Formula & Method & Remark & Result & measured \\
\hline
α-B6O (0001) with a monoclinic TaTe2 (20-1) overlayer & r2SCAN+rVV10 with HSE06 band edges & this method failed a lab check: a barrier's change between two metals on one substrate & electron barrier -0.03 eV; hole barrier 2.83 eV & - \\
HgZnSe (43.75% Hg)–GaAsSb (43.75% Sb) heterointerface grown on AlAs0.625Sb0.375(110) & HSE06+SOC & - & hole barrier from the first layer into the second -0.863 eV; theoretical first layer's gap 0.994 eV; theoretical second layer's gap 0.742 eV & - \\
Zr/In2AsP (001) & DFT-r2SCAN & - & interface energy -1.85 J/m² & - \\
Zr2Rh/BP (110) & r2SCAN with HSE06 band edges & this method failed its lab check & electron barrier 1.04 eV; hole barrier 0.91 eV & - \\
Sb on AlSb(001) & r2SCAN with HSE06 band edges & this method failed a lab check: a barrier's change between two contacts on one III–V crystal; this method failed a lab check: a barrier's change between two nitrides or other such compounds on Si or Ge & electron barrier 0.63 eV; hole barrier 0.95 eV & - \\
cubic RbCaF3 (100)/SiO2 (001) [P41212] interface & r2SCAN+rVV10 with HSE06 band edges & - & valence offset (film less substrate) -0.41 eV; conduction offset (film less substrate) 0.75 eV & - \\
MoAl5/GaN (000-1) & r2SCAN with HSE06 band edges & this method failed its lab check & electron barrier 0.65 eV; hole barrier 2.50 eV & - \\
IrSn2/AlGaN2 (0001) & r2SCAN with HSE06 band edges & this method failed its lab check & electron barrier 1.73 eV; hole barrier 2.45 eV & - \\
β-W (100) on δ-NbN (100) & r2SCAN+rVV10 & - & work of separation 3.49 J/m²; shortest distance across 2.08 Å; contact potential 2.26 eV & - \\
hexagonal WC (10-10) on cubic TlBr (110) & r2SCAN+rVV10 & this method failed a lab check: work of separation & work of separation 0.48 J/m² & - \\
P63mc MoN(11-20) on Fd-3m Mg2GeO4(111) & r2SCAN+rVV10 & this method failed a lab check: work of separation & work of separation 2.32 J/m² & - \\
cubic HfN (100) on antifluorite K2S (111) & r2SCAN+rVV10 & - & shortest distance across 2.74 Å; interface dipole 1.68 eV & - \\
fluorite-type NiSi2 (110) on orthorhombic SrBi2Ta2O9 (100) & r2SCAN+rVV10 & - & shortest distance across 1.65 Å & - \\
cubic InAs (110)/chalcopyrite AgAlTe2 (110) interface & r2SCAN+rVV10 with dielectric-dependent hybrid r2SCAN band edges & not checked against measurements & valence offset (film less substrate) 0.31 eV; conduction offset (film less substrate) -1.69 eV & - \\
Cmcm YGe(001) on I4/mmm TiGa3(001) & r2SCAN+rVV10 & - & work of separation 2.04 J/m²; shortest distance across 2.63 Å; contact potential -1.10 eV & - \\
SiC (110) (zinc blende structure)/Ag (001) interface & r2SCAN+rVV10 with HSE06 band edges & - & electron barrier 0.58 eV & Ag on SiC: Schottky barrier for electrons 1.45 eV (single crystal, n-type, 6H and 15R polytypes, cleaved and etched surfaces, photoresponse and capacitance-voltage) \\